Computed values

Mg3Be4Te7 (C2) | HSE | complexity factor of the holes in HSE06 1.1 | hole mass in HSE06, in the lightest direction 0.47 mₑ | hole mass in HSE06, in the heaviest direction 0.74 mₑ | least vertical distance from the holes' band to the next, near its edge, in HSE06 0.04 eV | assured complexity factor of the holes in HSE06 1.1 | assured density-of-states mass of the holes in HSE06 0.62 mₑ
ordered In0.5Al0.5P (Pmn21) | HSE | complexity factor of the holes in HSE06 4.1 | hole mass in HSE06, in the lightest direction 0.19 mₑ | hole mass in HSE06, in the heaviest direction 18.14 mₑ | least vertical distance from the holes' band to the next, near its edge, in HSE06 0.11 eV | assured complexity factor of the holes in HSE06 4.1 | assured density-of-states mass of the holes in HSE06 1.16 mₑ
Hg3BeSe4 (I-42m) | HSE | complexity factor of the holes in HSE06 0.7 | hole mass in HSE06, in the lightest direction 0.56 mₑ | hole mass in HSE06, in the heaviest direction 0.69 mₑ | least vertical distance from the holes' band to the next, near its edge, in HSE06 0.08 eV | assured complexity factor of the holes in HSE06 0.7 | assured density-of-states mass of the holes in HSE06 0.46 mₑ
elemental silicon-I | HSE | complexity factor of the holes in HSE06 3.4 | hole mass in HSE06, in the lightest direction 0.37 mₑ | hole mass in HSE06, in the heaviest direction 0.37 mₑ | least vertical distance from the holes' band to the next, near its edge, in HSE06 0.00 eV | assured complexity factor of the holes in HSE06 3.4 | assured density-of-states mass of the holes in HSE06 0.85 mₑ